[LAK with a full core hole on r²SCAN geometries] amorphous In-Ga-Zn oxide (In:Ga:Zn = 2:3:1), hydroxyl's O at interstitial H (charge +1) (remark: such values missed their lab check; a learned potential made the glass; some sites aren't minima in HSE06; some sites include a lasting rearrangement of the glass): shift of the centroid of the O K-edge absorption (relative to the same atom without the defect, mean over the 6 sites where it's bonded to 3 In) = 0.94 eV, shift of the centroid of the O K-edge absorption (relative to the same atom without the defect, mean over the 9 sites where it's bonded to 1 In and 1 Ga) = 0.94 eV, shift of the centroid of the O K-edge absorption (relative to the same atom without the defect, mean over the 3 sites where it's bonded to 1 In and 2 Ga) = 1.22 eV, shift of the centroid of the O K-edge absorption (relative to the same atom without the defect, mean over the 4 sites where it's bonded to 1 In, 1 Ga and 1 Zn) = 0.83 eV